First-principles data

crystal  system  method  remark  highest occupied level of the slab's upper half (relative to vacuum) [eV]  lowest unoccupied level of the slab's upper half (relative to vacuum) [eV]
initially unpassivated 4H-SiC(11-20) with 22.4 nm⁻² adsorbed H  surface unit cell of 1.07 nm²  r²SCAN+rVV10  a rebuilt layer, which a real surface needn't reach; this method missed its lab check on level shifts  -5.67  -2.27
GaN(0001), with NH2 on three in four of the top Ga atoms and NH3 on the rest, after replacing 1.0 NH2 per nm² by Br  1.05 nm² cell  r²SCAN+rVV10  the polar slab has an unscreened field  -5.63  -2.11
initially bare amorphous Al2O3 surface at an adsorbed HBr coverage of 2.7 nm⁻²  surface unit cell of 1.11 nm²  r²SCAN+rVV10  a rebuilt layer, which a real surface needn't reach; one patch of a glass that a learned potential made  -7.50  -2.99
germanium (111), monolayer hydrogen-terminated (one H per top Ge atom), after 0.8 H per nm² are replaced by fluorine  surface unit cell of 1.25 nm²  r²SCAN+rVV10  this method missed its lab check on level shifts  -4.83  -4.04
otherwise clean (10-10) surface of β-Si3N4 at an adsorbed HBr coverage of 6.8 nm⁻²  surface unit cell of 1.32 nm²  HSE06//r²SCAN+rVV10  a rebuilt layer, which a real surface needn't reach  -6.96  -2.03
initially bare diamond(100), with symmetric dimers (2×1), after adsorbing 4.0 HCl per nm²  surface unit cell of 1.01 nm²  r²SCAN+rVV10  r2SCAN+rVV10's magnetism here may be an artefact; this method missed its lab check on level shifts  -6.24  -3.72
initially clean monoclinic WO3(001) with 3.7 O per nm² each replaced by 2 Br  surface unit cell of 1.08 nm²  HSE06//r²SCAN+rVV10  -  -7.68  -6.10
rutile SnO2 with 0.8 substitutions per nm² (2 F for one O) on its originally clean (110) facet  surface unit cell of 1.29 nm²  r²SCAN+rVV10  sensitive to the slab's thickness  -8.10  -6.67